First-principles data

We ran LDA on r²SCAN+rVV10 geometries on a vacuum-separated HfO2 (100) slab containing 6 cation planes and constructed from the non-centrosymmetric orthorhombic structure (space group Pca2_1) (polar axis c, 1×2 cell, bare, doped with 2 Sc for Hf and 1 O vacancy per 51 Å² cell, dopants in the middle layers) (remark: not checked against measurements; the doped film is only metastable; includes a rearrangement of a face) and found that its scandium dissolution energy (bixbyite Sc2O3 in, monoclinic HfO2 out) is 0.557 eV per Sc and its vacuum-level step change abs(ΔE_vac(doped) − ΔE_vac(undoped)) is 0.23 eV. When a free-standing wurtzite (P6_3mc) GaN(10-10) slab with 6 cation layers (2×1 cell, bare, doped with 1 Sc for Ga per 33 Å² cell, dopants in the outermost cation layer) is calculated with r²SCAN+rVV10 (remark: not checked against measurements), the solution energy (taking up rock-salt ScN and giving off wurtzite GaN) is 0.660 eV per Sc and the Δ(E_vac,near − E_vac,far) on doping (faces near to and far from the dopants) is -1.72 eV.